1. La2O3 (Pbcn): DFT-r2SCAN (remark: doubtful: it includes the strain energy of another functional's geometry) energy relative to the Ia-3 structure 53.81 meV/atom
2. trigonal indium oxide (In2O3) (P-3m1): DFT (LDA) (remark: doubtful: it includes the strain energy of another functional's geometry) energy relative to the Ia-3 structure 145.2 meV/atom
3. Y2O3 (P21/m): DFT-PBEsol energy relative to the Ia-3 structure 72.90 meV/atom